Calculated properties

Ga5N2P3 [Imm2], (100) surface, 5.4 Å film by HSEsol (remark: doubtful: it includes the strain energy of another functional's geometry) => surface energy 1.00 J/m2
Ti2VGe2(101) slab [#127], d_slab = 7.7 Å by r²SCAN => surface energy 2.19 J/m2
MnAu6Ag2(100) slab [#12], d_slab = 8.6 Å by GGA-PBEsol => surface energy 1.26 J/m2
Ta4WMn5(101) slab [#123], d_slab = 11.8 Å by r²SCAN => surface energy 3.71 J/m2
Tl2ZnSiTe4 [I-42m], (100) surface, 16.7 Å film by vdW-DF2 (remark: doubtful: it includes the strain energy of another functional's geometry) => surface energy 0.21 J/m2
MgZn2S3 [Imm2], (010) surface, 5.8 Å film by r²SCAN => surface energy 0.57 J/m2
PbSn2S2Se [Cmc21], (110) surface, 5.7 Å film by DFT-LDA (remark: doubtful: it includes the strain energy of another functional's geometry) => surface energy 0.19 J/m2
Ta2Pd(001) slab [#129], d_slab = 9.3 Å by MS1 (remark: doubtful: it includes the strain energy of another functional's geometry) => surface energy 3.43 J/m2
Na3Ba3As2Bi(10-10) slab [#189], d_slab = 14.2 Å by r²SCAN => surface energy 0.55 J/m2
Ni2Cu [I41/amd], (001) surface, 20.9 Å film by r²SCAN => surface energy 2.12 J/m2
InGa3P3Sb(11-20) slab [#156], d_slab = 4.0 Å by HISS+SOC (remark: doubtful: it includes the strain energy of another functional's geometry) => surface energy 0.49 J/m2
Pt2NiCu3(110) slab [#12], d_slab = 10.1 Å by GAM (remark: doubtful: it includes the strain energy of another functional's geometry) => surface energy 1.87 J/m2
Ag2GeSTe2 [Cmc21], (010) surface, 3.6 Å film by GGA-PBEsol => surface energy 0.22 J/m2
TiNb3CN3 [R3m], (11-20) surface, 4.6 Å film by r2SCAN+SOC (remark: doubtful: it includes the strain energy of another functional's geometry) => surface energy 2.80 J/m2
CaAg2In [P63/mmc], (10-10) surface, 12.3 Å film by r2SCAN+D4 => surface energy 1.06 J/m2
SrZrSe3(010) slab [#62], d_slab = 3.9 Å by PET-OMAD-S (machine-learned potential) => surface energy 0.41 J/m2